Calculated properties

Q³ α-cristobalite SiO$_{2}$(101) surface (4.9 SiOH nm⁻²), band of the O-H stretch of OH bonded to Si (one mode per cell) at the reacting site before the step B-O-H* + Hf(NMe2)4 → B-O-Hf(NMe2)3* + HNMe2 (earlier: BCl3 binds at O-H and loses Cl as HCl, then H2O replaces the grafted group's Cl with OH, releasing HCl (twice)), lateral cell size 1.6 nm² by rev-vdW-DF2 (remark: not checked against measurements) -> absolute IR intensity A per cell (E-field perpendicular to the surface) 18 km/mol
(110)-oriented silicon with hydrogen surface termination outside the reaction site, band of the bend of SiH bonded to Ge and two Si (2 modes per cell) beside the reacting site before the step Si2H6(g) → Si2H5* + H* (at two bonded surface atoms (bare Si and bare Ge)), lateral cell size 1.3 nm² by GGA-PBEsol (remark: not checked against measurements) -> absolute IR intensity A per cell (E-field perpendicular to the surface) 0.9 km/mol